Li<sub>9</sub>MoTc<sub>7</sub>O<sub>32</sub> (No. 38) | r2SCAN | ρ<sub>calc</sub>: 3.55 g cm⁻³ | ΔE vs. competing phases: 21 meV per atom | E<sub>coh</sub>: 5.00 eV atom⁻¹
Ni3TeO6 (R3) | r2SCAN | ρ<sub>calc</sub>: 6.42 g cm⁻³ | ΔE vs. competing phases: -36 meV per atom | E<sub>coh</sub>: 4.50 eV atom⁻¹
BeB2O4 (I-4) | r2SCAN | ρ<sub>calc</sub>: 3.25 g cm⁻³ | E<sub>coh</sub>: 6.58 eV atom⁻¹
RuBe<sub>4</sub>Si (No. 216) | r2SCAN | ρ<sub>calc</sub>: 5.11 g cm⁻³ | ΔE vs. competing phases: -78 meV per atom | E<sub>coh</sub>: 4.75 eV atom⁻¹